zinc-blende aluminium phosphide [F-43m], +3.6% strain applied along the [110] axis; LDA; calculated energy gap: 1.2 eV; vs measured: unstrained AlP (F-43m): band gap 2.45 eV (300 K)
Ge2ZrTiO6 [I4mm]; r²SCAN; electron band mass: 0.43 m_0
HfN2Y [P4/mmm]; PBEsol; theoretical density: 9.733 g/cm3; mean nearest-neighbour distance: 2.323 Å; lattice parameter a: 3.293 Å; c-axis length: 4.647 Å; average Y-site bond length (6 nearest neighbors): 2.327 Å
CsAu3Se2 [P-3m1], -2.25% biaxial strain in the (10-10) plane; RPBE; lowest optical phonon frequency at Γ (imaginary shown as negative): 23.39 cm-1
BiPb [R-3m]; TPSS (remark: doubtful: it includes the strain energy of another functional's geometry); relative energy vs. the C2/m polymorph: -100.5 meV per atom
S4Tl2ZnZr [C2/m]; MACE-MPA-0 (machine-learned potential); ΔEf: -0.9 eV/atom
Ga2LiNi [Fm-3m]; PBEsol; D(E) averaged from about 0.2 eV below to about 0.2 eV above EF: 0.242 states/eV per atom; ⟨vF⟩: 9.721 10⁵ m/s
AlInO3 [R3c], -1.6% biaxial strain parallel to (0001); PBEsol; εzz (z normal to the (0001) plane): 1.217 %